{"formula": "IrCu8 intermetallic", "sg": "I4/mmm, #139", "xc": "HSE06", "calculated band gap [eV]": 0.00}
{"formula": "(001) yttrium orthoaluminate surface", "sg": "Pnma, #62", "case": "10.3 Å film", "xc": "PBEsol", "calculated band gap [eV]": 3.58}
{"formula": "(100) Cd3Zn2S2Te3 surface", "sg": "Imm2, #44", "case": "4.3 Å film", "xc": "HSE06", "calculated band gap [eV]": 2.16}
{"formula": "rubidium indium bismuth iodide Rb2InBiI6", "sg": "R3, #146", "xc": "mTASK", "calculated band gap [eV]": 1.32}
{"formula": "(11-20) HfTaCN surface", "sg": "R-3m, #166", "case": "4.8 Å film", "xc": "r²SCAN", "calculated band gap [eV]": 0.00}
{"formula": "WRu4Al3 intermetallic", "sg": "I4/mmm, #139", "xc": "HISS", "calculated band gap [eV]": 0.00}
{"formula": "TiAu4 intermetallic", "sg": "I4/m, #87", "case": "(101) face, 10.1 Å film", "xc": "HSE06", "calculated band gap [eV]": 0.00}
{"formula": "TiRuIrSn", "sg": "Imm2", "xc": "SG4", "calculated band gap [eV]": 0.00}
{"formula": "CrAl12 intermetallic", "case": "(001)-oriented film, about 8 Å thick, with Si for the outermost Al", "xc": "PBEsol+DMFT", "calculated band gap [eV]": 0.00}
{"formula": "LaBiTe", "sg": "Pnma", "xc": "HSE12s", "calculated band gap [eV]": 0.41}
{"formula": "Mg4Si3GeP2As6", "sg": "P1, #1", "xc": "B1WC", "calculated band gap [eV]": 1.97}
{"formula": "Zn3STe2", "sg": "Cc, #9", "xc": "TASK", "calculated band gap [eV]": 2.59}